First-principles data

crystal  case  theory  remark  ΔBE(O 1s) vs. the interior mean of defect-free amorphous InGaZnO$_{4}$ [eV]  initial-state contribution to the O 1s core-level shift relative to the mean line position inside defect-free amorphous InGaZnO$_{4}$ [eV]  ΔBE(O 1s), final-state component, w.r.t. avg. BE inside defect-free a-InGaZnO$_{4}$ [eV]
a-SiO$_{2}$/a-InGaZnO$_{4}$ stack (model 2)  O atom (bonded to 2 Ga at 1.86 to 1.96 Å and 1 Zn at 1.93 Å; 3.1 Å from the defect's centre; 3.4 Å into the amorphous InGaZnO4 from the interface) at an O vacancy with added 2 F (charge 0; 2.9 Å into the amorphous InGaZnO4 from the interface) in a stack  PBEsol ΔSCF on HSE06 geometries  atoms' shifts narrowly missed their lab check; one small model of the interface; includes a wider rearrangement of the stack  0.01  -0.14  0.15